Simulation summary

Crystal  Space group  Case  Method  Result
anti-K2NiF4-type Ca4Bi2O  -  +4.5% shear strain between [001] and [110]  DFT-PBEsol  lowest optical phonon at the zone centre (negative if imaginary) 59.47 cm⁻¹
BeCdO2  I-42d  at 1.5 GPa  DFT-r2SCAN  lowest optical phonon at the zone centre (negative if imaginary) 124.9 cm⁻¹; mean lattice thermal conductivity at 300 K 8.944 W/(m K); lattice thermal conductivity across the c axis at 300 K 9.238 W/(m K); lattice thermal conductivity along the c axis at 300 K 8.354 W/(m K); mean lattice thermal conductivity at 300 K with a single isotope of each element 9.159 W/(m K)
monoclinic nickel diphosphide  C2/c  +1.5% biaxial strain in the (010) plane  DFT-PBEsol  lowest optical phonon at the zone centre (negative if imaginary) 97.92 cm⁻¹
CrNi5  P-62m  -  MACE-MPA-0 (machine-learned potential)  lowest optical phonon at the zone centre (negative if imaginary) 151.5 cm⁻¹
ScBiSb2Se2Te4  Pm  -  PET-MAD-S 1.6+D3(BJ) (machine-learned potential)  lowest optical phonon at the zone centre (negative if imaginary) 36.99 cm⁻¹
GaAl3N4  R-3m  +0.75% uniaxial strain along [1-100]  DFT-r2SCAN  lowest optical phonon at the zone centre (negative if imaginary) 155.3 cm⁻¹; mean lattice thermal conductivity at 300 K 19.80 W/(m K); lattice thermal conductivity across the c axis at 300 K 23.48 W/(m K); lattice thermal conductivity along the c axis at 300 K 12.43 W/(m K); mean lattice thermal conductivity at 300 K with a single isotope of each element 19.93 W/(m K)
Y2In3Ga3N8  P3m1  -  DFT-HSE06  lowest optical phonon at the zone centre (negative if imaginary) 32.82 cm⁻¹
LiSePS  Pm  -  DFT-HSE06  lowest optical phonon at the zone centre (negative if imaginary) 112.6 cm⁻¹
Mg2Cd3Se3Te2  R3m  -1.2% uniaxial strain along [0001]  DFT-HSE06  lowest optical phonon at the zone centre (negative if imaginary) 23.95 cm⁻¹
Ta2CrFe  Fm-3m  -  DFT-HSE06  lowest optical phonon at the zone centre (negative if imaginary) 174.0 cm⁻¹
BaAgBr6  R-3m  -  PET-MAD-S 1.6 (machine-learned potential)  lowest optical phonon at the zone centre (negative if imaginary) -52.70 cm⁻¹
Ti3Nb3C4Si2  P3m1  -  DFT-PBEsol  lowest optical phonon at the zone centre (negative if imaginary) 80.27 cm⁻¹; resistivity from phonons at 300 K (in the basal plane) 19.24 μΩ cm; resistivity from phonons at 300 K (along c) 54.52 μΩ cm; electron-phonon coupling constant λ 0.388; electrons' mean free path at 300 K 7.984 nm
Nb4W5  P-3m1  -  PET-OMat-S (machine-learned potential)  lowest optical phonon at the zone centre (negative if imaginary) 103.4 cm⁻¹
L12 titanium trialuminide  Pm-3m  +1% uniaxial strain along [110]  DFT-HSE06  lowest optical phonon at the zone centre (negative if imaginary) 263.0 cm⁻¹
SnCuGe  F-43m  -  SOGGA  lowest optical phonon at the zone centre (negative if imaginary) 126.5 cm⁻¹
La2PdAl6  P-3m1  -  PET-MAD-S 1.6 (machine-learned potential)  lowest optical phonon at the zone centre (negative if imaginary) 77.21 cm⁻¹